Simulation summary

MS1 run on VPd2Ag in P4/mmm, no. 123 finished: mean atomic volume = 14.8 Å³/atom
r2SCAN run on Sc2TaNbGe2 in P-4m2, no. 115 finished: mean atomic volume = 19.0 Å³/atom
r²SCAN+SOC run on Cu2Ti4SbP5 in Fmm2, no. 42 finished: mean atomic volume = 15.3 Å³/atom
PBEsol run on Zr4AlC2As in P-6m2, no. 187 finished: mean atomic volume = 16.5 Å³/atom